Formula & Symmetry & System & measured & Theory & Remark & Result \\
\hline
Ga$_5$AlAs$_5$Sb & #156 & Ge$_\text{As}$ center (site 1 of 5), 20% Ge & - & DFT-PBEsol & doubtful & total spin magnetic moment of the cell 0.130 Bohr magnetons; highest spin moment of any atom 0.026 Bohr magnetons \\
(101) bct Sn surface & #139 & 11.0 Å film & Sn (I41/amd): work function 4.35 eV & DFT-PBE & - & vacuum work function 4.06 eV \\
zirconium tantalum niobium nitride Zr$_2$TaNb$_5$N$_5$ & #25 & Sb$_\text{Nb}$ center (site 4 of 5), 1 in 10 & - & PET-MAD-S 1.6 (machine-learned potential) & - & substitution energy E$_{sub}$ 4.29 eV \\
Co2Ge & Pnma & (010) surface, 5.7 Å film & bulk Co2Ge (hexagonal, P63/mmc): band gap 0 eV (metallic, no gap) & DFT-PBEsol & - & theoretical bandgap 0.00 eV \\